Simulation summary

With GGA-PBEsol, we obtain for neutral Pt_Al in rhombohedral Al3CuNiPt3 [#146] (32-atom cell) a density of states within about 0.4 eV of the Fermi level of 0.410 states/eV per atom. With HSE, we obtain for tetragonal AgY4 [#87] a density of states within about 0.4 eV of the Fermi level of 0.993 states/eV per atom. With r²SCAN, we obtain for monoclinic CrVTi4N6 [#12] a density of states within about 0.4 eV of the Fermi level of 0.435 states/eV per atom, a spin polarisation near the Fermi level of 12.05 % and a largest spin moment on one atom of 2.404 μB. Calculations on Ga_Al (12-fold site) in tetragonal Al2Ag2Co [#107] (1 in 10) with HSE yield a density of states within about 0.4 eV of the Fermi level of 0.232 states/eV per atom, a spin polarisation near the Fermi level of -20.39 %, a net spin moment of the cell of 7.599 μB and a largest spin moment on one atom of 1.686 μB. With r²SCAN, we obtain for Li_Ag in tetragonal AgRhMg4 [#123] (1 in 4) (remark: doubtful) a density of states within about 0.4 eV of the Fermi level of 0.288 states/eV per atom. With GFN1-xTB (tight binding), we obtain for SnSi5CGe5 [Cm] a density of states within about 0.4 eV of the Fermi level of 0.140 states/eV per atom. Calculations on triclinic Pt5Se7STe2 [#2] (far pair) with rVV10 yield a density of states within about 0.4 eV of the Fermi level of 0.330 states/eV per atom and an interaction energy of the pair (negative for attraction) of -0.003 eV. Calculations on triclinic Al11Re4 [#2] with HSE yield a density of states within about 0.4 eV of the Fermi level of 0.169 states/eV per atom. Calculations on a neutral Sc-on-Pd antisite (10-fold site) in ScPd5Sb [P4/mmm] (28-atom cell) with AM05 yield a density of states within about 0.4 eV of the Fermi level of 0.310 states/eV per atom. With optB88-vdW, we obtain for monoclinic Sc4GeTeSe2 [#10] a density of states within about 0.4 eV of the Fermi level of 0.461 states/eV per atom. Calculations on neutral V_Ti (site 2 of 3) in trigonal Ti10Si7 [#162] (34-atom cell) with r²SCAN yield a density of states within about 0.4 eV of the Fermi level of 0.698 states/eV per atom. With TM, we obtain for cubic BiAuPdPt [#216] (remark: doubtful) a density of states within about 0.4 eV of the Fermi level of 0.387 states/eV per atom. With GGA-PBEsol, we obtain for a neutral Au-on-Zr antisite in Zr4AuGa [P4/mcc] (24-atom cell) a density of states within about 0.4 eV of the Fermi level of 1.020 states/eV per atom. With r2SCAN+D3(BJ), we obtain for a neutral Zr-on-In antisite in Zr8In2C3N3 [P-3m1] (48-atom cell) a density of states within about 0.4 eV of the Fermi level of 0.331 states/eV per atom. With GGA-PBEsol, we obtain for Sr_Rb in orthorhombic CoRb2S2 [#72] (1 in 12) (remark: not the ground state) a density of states within about 0.4 eV of the Fermi level of 0.562 states/eV per atom, a spin polarisation near the Fermi level of -72.39 %, a net spin moment of the cell of 17 μB and a largest spin moment on one atom of 2.128 μB. With BEEF-vdW, we obtain for orthorhombic Rh3Ru2OsBa3P6 [#22] a density of states within about 0.4 eV of the Fermi level of 0.395 states/eV per atom.